1. H2SO4-aided reaction of Si(OH)3-NHSiH3 (SiN cluster model) with liquid water to break the Si-N bond, 3 further explicit waters, etchant at 1 mol/L, its parts already together, associative path: ωB97M-V/SMD//B3LYP-D4 (remark: this method missed its lab check; the change with temperature is unreliable; ωB97M-V's Si-N barriers are far below those from measured etch rates) activation free energy at 80 °C (largest rise from the reactants or any earlier minimum) 39.7 kJ/mol, decadic logarithm of the Eyring–Polanyi rate per bond in s⁻¹ at 80 °C with the pre-formed etchant complex at 1 mol dm⁻³ 7.0, activation free energy at 160 °C (largest rise from the reactants or any earlier minimum) 56.4 kJ/mol, decadic logarithm of the Eyring–Polanyi rate per bond in s⁻¹ at 160 °C with the pre-formed etchant complex at 1 mol dm⁻³ 6.2
2. gallium(III) nitride, Ga vacancy, net spin 3 μB at charge 0 and 2 μB at charge -1: HISS (remark: the spin is unsure) mass-weighted structural difference ΔQ = (Σ m_i ΔR_i²)^½ between charge states 0 and -1 1.81 amu^½ Å, ΔR_max between charge states 0 and -1 0.12 Å
3. gaseous Rh(MeCp)2⁻, triplet, anion of: bis(methylcyclopentadienyl)rhodium: ωB97X-D3(BJ) (remark: a ground state's spin is unsure) shortest centre–ligand Rh–C bond distance 2.290 Å, longest centre–ligand distance r_max(Rh–C) 2.573 Å, MeCp-Rh-MeCp angle 179 degrees
4. gas-phase reaction Ir(thd)(C2H4)2 → Ir(thd)(C2H4) + C2H4, thd: 2,2,6,6-tetramethyl-3,5-heptanedionato: r2SCAN-D4//PBE0-D3(BJ) (remark: not checked against measurements) bond dissociation enthalpy at 298 K 242.5 kJ/mol